Calculated properties

[r2SCAN] Sc12C5S7 (P-31m): magnetic moment = 0.00 μB per atom
[r2SCAN] trigonal AlLiSi7As2 (P-3m1): magnetic moment = 0.00 μB per atom
[r2SCAN+rVV10] orthorhombic Sc3BO6 (Cmc21): magnetic moment = 0.00 μB per atom
[HSE06] orthorhombic SnPbO4 (P21212): magnetic moment = 0.00 μB per atom
[r2SCAN+rVV10] CHOF3 (Cmc21): magnetic moment = 0.00 μB per atom
[r2SCAN] Ti3VSi4 (Pm): magnetic moment = 0.00 μB per atom
[r2SCAN] RbPd2P2 (C2/c): magnetic moment = 0.00 μB per atom
[r2SCAN] tetragonal AlPd4Hf (I4/mmm): magnetic moment = 0.00 μB per atom
[r2SCAN+rVV10] triclinic C22H3 (P-1): magnetic moment = 0.00 μB per atom
[r2SCAN+rVV10] rhombohedral Ca4GeTe5 (R-3m): magnetic moment = 0.00 μB per atom
[r2SCAN] ThCr2Si2-type Co2RbSe2: magnetic moment = 0.00 μB per atom
[r2SCAN] tetragonal ordered Hg0.25Zn0.75Se (I-42m): magnetic moment = 0.00 μB per atom